[PBE] orthorhombic InAuCu (space group Imma): density of states within about 0.2 eV of the Fermi level = 0.350 states/eV per atom
[PBEsol] tetragonal Fe6PtNi (space group P4/mmm), -1.5% uniaxial strain along [110]: density of states within about 0.2 eV of the Fermi level = 1.016 states/eV per atom, spin polarisation near the Fermi level = -51.94 %, largest spin moment on one atom = 2.661 μB, energy relative to the unstrained cell = 0.661 meV/atom, uniaxial stress, positive in tension = -0.880 GPa
[PBE] SnSi3C2Ge2 (space group Cm), +1% uniaxial strain along [100]: density of states within about 0.2 eV of the Fermi level = 0.088 states/eV per atom, energy relative to the unstrained cell = 1.101 meV/atom, uniaxial stress, positive in tension = 2.148 GPa
[PW91] tetragonal ZrTiC2 (space group P4/mmm): density of states within about 0.2 eV of the Fermi level = 0.155 states/eV per atom, mean Fermi velocity = 4.828 10⁵ m/s
[LDA] SiSeBr2 (space group C2/m): density of states within about 0.2 eV of the Fermi level = 0.250 states/eV per atom
[LDA] Cr3GaB4 (space group Pmmm), +2.4% biaxial strain in the (001) plane: density of states within about 0.2 eV of the Fermi level = 0.590 states/eV per atom
[PBE] monoclinic TaNbCN (space group Pm), -1.5% uniaxial strain along [100]: density of states within about 0.2 eV of the Fermi level = 0.598 states/eV per atom, energy relative to the unstrained cell = 0.987 meV/atom, uniaxial stress, positive in tension = -1.886 GPa
[PBEsol] Si5Ge3Sn2 (space group R3m), +1.5% biaxial strain in the (0001) plane: density of states within about 0.2 eV of the Fermi level = 0.046 states/eV per atom